| Crystal | Space group | Case | Functional | Remark | Result |
|---|---|---|---|---|---|
| rhombohedral ZrTiV$_2$N$_4$ | R3m | Ni$_{\mathrm{V}}$ defect (site 1 of 4), dopant: Ni, 25% | r2SCAN meta-GGA | - | spin polarization around the Fermi energy 25.83 %; maximum spin magnetic moment on a single atom 1.357 Bohr magnetons |
| Cu3Au-type MnPt$_3$ | - | Si$_{\mathrm{Pt}}$ defect, sublattice concentration 1/24 | DFT (PBEsol) | - | spin polarization around the Fermi energy 41.67 %; total spin moment per cell 33.85 Bohr magnetons; maximum spin magnetic moment on a single atom 3.820 Bohr magnetons |
| tetragonal CsCuCoS$_2$ | I$\bar{4}$m2 | (100) face, 5.7 Å thin film | DFT (PBEsol) | doubtful | spin polarization around the Fermi energy -12.60 % |
| cubic perovskite CsFeF$_3$ | - | V$_{\mathrm{Cs}}^{0}$ defect, 35-atom supercell | r2SCAN meta-GGA | - | spin polarization around the Fermi energy -100 %; total spin moment per cell 29 Bohr magnetons; maximum spin magnetic moment on a single atom 3.930 Bohr magnetons |
| tetragonal Fe$_6$PtPdNi$_2$ | P4mm | (110) face, 5.6 Å thin film | r2SCAN meta-GGA | doubtful | spin polarization around the Fermi energy -52.83 % |
| cubic Ba$_2$TiRuO$_6$ | Fm$\bar{3}$m | - | r2SCAN meta-GGA | - | spin polarization around the Fermi energy -97.87 %; G$_{VRH}$ 105.1 GPa; Young's modulus E in the Hill approximation 264.7 GPa; elastic stiffness c11 316.8 GPa; elastic stiffness c12 116.9 GPa; elastic stiffness c44 108.6 GPa |
| orthorhombic PtNi$_2$ | Cmcm | (010) face, 11.0 Å thin film | DFT-LDA | doubtful | spin polarization around the Fermi energy -58.12 % |
| hexagonal V$_2$Fe$_3$Si | P6$_3$/mmc | Nb$_{\mathrm{V}}$ defect, sublattice concentration 1/12 | r2SCAN meta-GGA | doubtful: the cells may be in different spin or electronic states, so their differences needn't come from the stated change | spin polarization around the Fermi energy 35.25 %; total spin moment per cell 35.36 Bohr magnetons; maximum spin magnetic moment on a single atom 2.065 Bohr magnetons |
| orthorhombic FePd$_6$Au$_5$ | Cmmm | (010) face, 6.0 Å thin film | r2SCAN meta-GGA | - | spin polarization around the Fermi energy -33.51 %; maximum spin magnetic moment on a single atom 3.670 Bohr magnetons |
| RbFe2Te3 | C2221 | Rh substituting for Fe, 1 in 8 | HSE06 hybrid DFT | - | spin polarization around the Fermi energy 37.01 %; total spin moment per cell 3 Bohr magnetons; maximum spin magnetic moment on a single atom 3.609 Bohr magnetons |
| trigonal Ti$_5$V$_3$Al$_2$N$_6$ | P3m1 | Mn$_{\mathrm{V}}$ defect (site 1 of 3), dopant: Mn, 16.7% | TASK | - | spin polarization around the Fermi energy 30.92 %; total spin moment per cell 8.266 Bohr magnetons; maximum spin magnetic moment on a single atom 4.180 Bohr magnetons |
| trigonal Sc$_3$Ir$_2$Co | P$\bar{3}$m1 | Zr$_{\mathrm{Sc}}$ defect (next to 1 Co and 7 Ir), dopant: Zr, 16.7% | DFT-LDA | doubtful: the average over energy may be far from the value at the Fermi level itself, and can even change the other way | spin polarization around the Fermi energy 5.36 % |
| Pt5NiCu6 | Immm | (001) surface, 5.7 Å film | r2SCAN meta-GGA | - | spin polarization around the Fermi energy -28.89 %; maximum spin magnetic moment on a single atom 0.855 Bohr magnetons |
| corundum-type V2O3 | R-3c | W substituting for V, 1 in 16 | r2SCAN meta-GGA | doubtful: the cells may be in different spin or electronic states, so their differences needn't come from the stated change | spin polarization around the Fermi energy 64.77 %; total spin moment per cell 23.01 Bohr magnetons |
| orthorhombic Fe$_3$Ir | Pmmn | (100) face, 6.0 Å thin film | MS-PBEl | - | spin polarization around the Fermi energy -19.81 %; maximum spin magnetic moment on a single atom 2.731 Bohr magnetons |
| rhombohedral CoCu$_2$Al$_4$ | R$\bar{3}$m | (11$\bar{2}$0) face, 4.1 Å thin film | DFT (PBEsol) | - | spin polarization around the Fermi energy -15.83 %; maximum spin magnetic moment on a single atom 1.429 Bohr magnetons |